Simulation summary

r2SCAN meta-GGA run on Ni₂SbTe (No. 164) finished: crystallographic density Dx = 8.61 g/cm3, E_compound − E_competing phases = 39 meV/atom, cohesive energy (E_coh) = 3.73 eV atom⁻¹, electronic density of states at the Fermi level N(EF) = 0.55 per eV per atom
r2SCAN meta-GGA run on PtK₂C₂ (No. 164) finished: average volume per atom = 23.7 A^3/atom